Simulation summary

We ran DFT (r2SCAN) on Cr3W2 in No. 12 and found that its density of states within about 0.2 eV of the Fermi energy is 0.583 states/eV per atom, its G_Hill is 133.5 GPa, its modulus of elasticity (Hill average) is 346.6 GPa, its ν_H is 0.298, its polycrystalline P-wave velocity is 5.964 km/s and its S-wave velocity of the polycrystalline material is 3.198 km/s. We ran MS-B86bl on SbAl3N2P2 in P3m1 and found that its density of states within about 0.2 eV of the Fermi energy is 0.179 states/eV per atom. We ran DFT (r2SCAN) on Ti3MoAl2 in P-3m1 (-1.5% uniaxial strain along [0001]) (remark: doubtful: the average over energy may be far from the value at the Fermi level itself, and can even change the other way) and found that its density of states within about 0.2 eV of the Fermi energy is 0.394 states/eV per atom. We ran DFT (PBEsol) on cherepanovite (rhodium monoarsenide) and found that its density of states within about 0.2 eV of the Fermi energy is 0.473 states/eV per atom. We ran rMS-RPBEl on Ti2HfMoC4 in No. 12 and found that its density of states within about 0.2 eV of the Fermi energy is 0.324 states/eV per atom. When bcc elemental tantalum is calculated with DFT (r2SCAN), the density of states within about 0.2 eV of the Fermi energy is 1.278 states/eV per atom and the mean magnitude of the group velocity on the Fermi surface is 6.135 10⁵ m/s. We ran N12 on β-tungsten monoboride in No. 63 (+1.2% (001) biaxial strain) and found that its density of states within about 0.2 eV of the Fermi energy is 0.428 states/eV per atom, its mean magnitude of the group velocity on the Fermi surface is 6.311 10⁵ m/s, its total energy per atom referenced to zero strain is 4.989 meV per atom and its avg. in-plane stress (+ = tension) is 6.422 GPa. When CoNi4 in No. 87 (+4.5% shear, axes [110] and [001]) is calculated with HISS, the density of states within about 0.2 eV of the Fermi energy is 0.251 states/eV per atom, the degree of spin polarisation around E_F is -21.58 % and the highest spin moment of any atom is 2.232 μ_B. We ran HSE12 on MgAg5 in No. 189 and found that its density of states within about 0.2 eV of the Fermi energy is 0.222 states/eV per atom. We ran DFT (PBEsol) on Ba2NiAg3Si2 in P3m1 and found that its density of states within about 0.2 eV of the Fermi energy is 0.444 states/eV per atom. When PtNb2S4Se2 in C2/m (-2.4% biaxial strain in the (010) plane) is calculated with rVV10, the density of states within about 0.2 eV of the Fermi energy is 0.186 states/eV per atom, the total energy per atom referenced to zero strain is 9.163 meV per atom and the avg. in-plane stress (+ = tension) is -3.100 GPa. We ran DFT (LDA) on Hf3Ni3Ge2Si in P-62m (on the lattice of Hf3Ti3Ge2Si) and found that its density of states within about 0.2 eV of the Fermi energy is 0.448 states/eV per atom. When NbS2 (niobium(IV) sulfide) in No. 166 (under uniaxial strain of -1% in the [11-20] direction) is calculated with SCAN+rVV10, the density of states within about 0.2 eV of the Fermi energy is 0.590 states/eV per atom and the mean magnitude of the group velocity on the Fermi surface is 4.505 10⁵ m/s. When CuInSn6 in R-3 (-3.6% uniaxial strain along [1-100], other dimensions held) is calculated with DFT (LDA), the density of states within about 0.2 eV of the Fermi energy is 0.461 states/eV per atom and the uniaxial stress (tension positive) is -3.579 GPa. When Cu3InSnBi in No. 146 (cell parameters taken from Au3InSnBi) is calculated with OFR2 (remark: doubtful), the density of states within about 0.2 eV of the Fermi energy is 0.424 states/eV per atom. When Y3Sc3RhPbSi in No. 174 (-3.6% (0001) biaxial strain) is calculated with DFT (r2SCAN) (remark: doubtful: the average over energy may be far from the value at the Fermi level itself, and can even change the other way), the density of states within about 0.2 eV of the Fermi energy is 0.971 states/eV per atom.